{"compound": "cubic ScNi4Zn", "space_group": "No. 216", "system": "biaxially strained by +1.5% in the (001) plane, cell otherwise fixed", "method": "DFT-r2SCAN", "density of states within about 0.2 eV of the Fermi level [states/eV per atom]": 0.609, "energy relative to the unstrained cell [meV/atom]": 6.369, "mean in-plane stress, positive in tension [GPa]": 5.241}
{"compound": "FeB-type MnB", "space_group": "Pnma", "system": "+1.5% biaxial strain in the (010) plane, other dimensions held", "method": "r2SCAN-L", "density of states within about 0.2 eV of the Fermi level [states/eV per atom]": 0.328, "spin polarisation near the Fermi level [%]": 13.70, "largest spin moment on one atom [μB]": 2.189}
{"compound": "half-Heusler NdNiBi", "method": "N12", "density of states within about 0.2 eV of the Fermi level [states/eV per atom]": 2.663, "mean Fermi velocity [10⁵ m/s]": 0.781, "spin polarisation near the Fermi level [%]": 79.25, "largest spin moment on one atom [μB]": 3.169}
{"compound": "hexagonal MoCo7", "space_group": "No. 187", "method": "DFT-HSE06", "density of states within about 0.2 eV of the Fermi level [states/eV per atom]": 0.317, "spin polarisation near the Fermi level [%]": -8.06, "largest spin moment on one atom [μB]": 2.140}
{"compound": "tetragonal Sr2AgBi", "space_group": "No. 123", "system": "initial structure: P4/mmm, variant 2", "method": "DFT-PBEsol", "density of states within about 0.2 eV of the Fermi level [states/eV per atom]": 0.332, "mean Fermi velocity [10⁵ m/s]": 5.362, "energy relative to the P4/mmm (form 1) structure [meV/atom]": -46.38}
{"compound": "Y3Rh2CuIn3", "space_group": "P-62m", "method": "DFT-r2SCAN", "density of states within about 0.2 eV of the Fermi level [states/eV per atom]": 0.539}
{"compound": "monoclinic ordered InGaS0.5Te2.5", "space_group": "No. 8", "system": "biaxially strained by +4.5% in the (100) plane, cell otherwise fixed", "method": "DFT-PBEsol", "density of states within about 0.2 eV of the Fermi level [states/eV per atom]": 0.075, "energy relative to the unstrained cell [meV/atom]": 22.35, "mean in-plane stress, positive in tension [GPa]": 2.306}
{"compound": "Co3Pt3Cu", "space_group": "Cm", "system": "+6.75% shear strain between [001] and [010]", "method": "DFT-HSE06", "remark": "doubtful: the run may have ended in a false, metastable or unconverged electronic or spin state", "density of states within about 0.2 eV of the Fermi level [states/eV per atom]": 0.263, "spin polarisation near the Fermi level [%]": -9.32, "largest spin moment on one atom [μB]": 2.250}
{"compound": "Ta6V2Au", "space_group": "Immm", "method": "r2SCAN+SOC", "density of states within about 0.2 eV of the Fermi level [states/eV per atom]": 0.865}
{"compound": "tetragonal Hf5Se4", "space_group": "No. 87", "method": "HISS", "density of states within about 0.2 eV of the Fermi level [states/eV per atom]": 0.293}
{"compound": "B2 RhIn", "system": "+0.5% strain applied along the [111] axis", "method": "PBEsol+SOC", "density of states within about 0.2 eV of the Fermi level [states/eV per atom]": 0.627, "mean Fermi velocity [10⁵ m/s]": 3.746}
{"compound": "rock-salt TiC", "method": "rSCAN", "density of states within about 0.2 eV of the Fermi level [states/eV per atom]": 0.128}
{"compound": "Hf5C4O", "space_group": "R-3m", "system": "-3% uniaxial strain along [11-20], other dimensions held", "method": "SOGGA", "density of states within about 0.2 eV of the Fermi level [states/eV per atom]": 0.272}
{"compound": "orthorhombic CoSnAl2", "space_group": "No. 63", "system": "fixed CoGaAl2 cell", "method": "DFT (LDA)", "density of states within about 0.2 eV of the Fermi level [states/eV per atom]": 0.426}
{"compound": "tetragonal La2NiAl4Ge2", "space_group": "No. 139", "system": "biaxial ε∥ = +2.4%, (100) plane", "method": "DFT-r2SCAN", "density of states within about 0.2 eV of the Fermi level [states/eV per atom]": 0.508, "energy relative to the unstrained cell [meV/atom]": 11.90, "mean in-plane stress, positive in tension [GPa]": 3.772}
{"compound": "monoclinic IrHgSe4", "space_group": "No. 10", "system": "fixed IrHgS4 cell", "method": "DFT-HSE06", "density of states within about 0.2 eV of the Fermi level [states/eV per atom]": 0.328}
{"compound": "cubic UGe3", "space_group": "No. 221", "method": "r2SCAN-L", "density of states within about 0.2 eV of the Fermi level [states/eV per atom]": 0.947, "mean Fermi velocity [10⁵ m/s]": 3.263}
{"compound": "orthorhombic Mo2RuCo5", "space_group": "No. 38", "method": "DFT-PBEsol", "density of states within about 0.2 eV of the Fermi level [states/eV per atom]": 0.919}
{"compound": "tetragonal Co2PdPt4", "space_group": "No. 107", "method": "rMS-RPBEl", "density of states within about 0.2 eV of the Fermi level [states/eV per atom]": 1.122, "spin polarisation near the Fermi level [%]": -26.97, "largest spin moment on one atom [μB]": 2.103}
{"compound": "C11b Cr2Al", "space_group": "I4/mmm", "system": "at 2 GPa", "method": "HLE17", "density of states within about 0.2 eV of the Fermi level [states/eV per atom]": 0.792, "mean Fermi velocity [10⁵ m/s]": 2.928}
{"compound": "Ta3NbRu4", "space_group": "I4/mmm", "system": "+1.6% uniaxial strain along [110], other dimensions held", "method": "rev-vdW-DF2", "density of states within about 0.2 eV of the Fermi level [states/eV per atom]": 0.858}
{"compound": "tetragonal La2FeIr4Pb3", "space_group": "No. 115", "method": "DFT-HSE06", "density of states within about 0.2 eV of the Fermi level [states/eV per atom]": 0.516, "spin polarisation near the Fermi level [%]": -24.89, "largest spin moment on one atom [μB]": 3.460}
{"compound": "orthorhombic TiTa3B4", "space_group": "No. 25", "method": "vdW-DF3-opt2", "density of states within about 0.2 eV of the Fermi level [states/eV per atom]": 0.250}
{"compound": "Rh8Ag", "space_group": "I4/mmm", "method": "DFT-PBEsol", "density of states within about 0.2 eV of the Fermi level [states/eV per atom]": 1.447}
{"compound": "Zr4SnC2Se", "space_group": "P-6m2", "method": "DFT (LDA)", "density of states within about 0.2 eV of the Fermi level [states/eV per atom]": 0.365}
{"compound": "tetragonal Ti2CoPt2CuAl2", "space_group": "No. 115", "system": "[001]–[100] shear strain: +4.5%", "method": "DFT-PBEsol", "remark": "not the ground state", "density of states within about 0.2 eV of the Fermi level [states/eV per atom]": 0.565, "spin polarisation near the Fermi level [%]": -14.73, "largest spin moment on one atom [μB]": 1.356, "energy relative to the unstrained cell [meV/atom]": 9.415, "shear stress [GPa]": 4.744}
{"compound": "tetragonal BaMgCu", "space_group": "No. 129", "system": "biaxially strained by +2% in the (001) plane, cell otherwise fixed", "method": "DFT-r2SCAN", "density of states within about 0.2 eV of the Fermi level [states/eV per atom]": 0.781, "mean in-plane stress, positive in tension [GPa]": 0.797}
{"compound": "cubic TaRhNi4", "space_group": "No. 216", "system": "biaxial ε∥ = -1%, (111) plane", "method": "optB88-vdW", "density of states within about 0.2 eV of the Fermi level [states/eV per atom]": 1.085}
{"compound": "cubic CaMg2La", "space_group": "No. 225", "method": "DFT-HSE06", "density of states within about 0.2 eV of the Fermi level [states/eV per atom]": 0.727, "mean Fermi velocity [10⁵ m/s]": 4.736}
{"compound": "Y4Po3Te", "space_group": "Pm-3m", "method": "mBEEF", "density of states within about 0.2 eV of the Fermi level [states/eV per atom]": 0.605}
{"compound": "cubic Ag3PSe4", "space_group": "No. 215", "method": "DFT-r2SCAN", "density of states within about 0.2 eV of the Fermi level [states/eV per atom]": 0.121}
{"compound": "tetragonal FePt6Ni", "space_group": "No. 123", "method": "DFT-PBEsol", "density of states within about 0.2 eV of the Fermi level [states/eV per atom]": 1.134, "largest spin moment on one atom [μB]": 3.133, "magnetocrystalline anisotropy (positive for an easy axis) [meV/atom]": -0.053, "magnetocrystalline anisotropy per volume (positive for an easy axis) [MJ/m³]": -0.597, "orbital moment of the most magnetic element [μB]": 0.098}